{"compound": "rutile tin dioxide", "space_group": "P42/mnm", "system": "pair made of a N-on-O substitution and a N-on-O substitution (NO–NO), charge -1, spin 1/2, about Cs symmetry, nucleus: Sn with 5 O at 2.04 to 2.09 Å and 1 N at 2.10 Å, 2.1 Å from the atom with the most spin", "method": "DD-PBE0 on HSE06 geometries", "remark": "the isotropic part lacks core polarization", "isotropic ¹¹⁹Sn hyperfine coupling constant A_iso [MHz]": 299, "¹¹⁹Sn dipolar hyperfine coupling T (A∥ = a_iso + 2T) [MHz]": 9.09}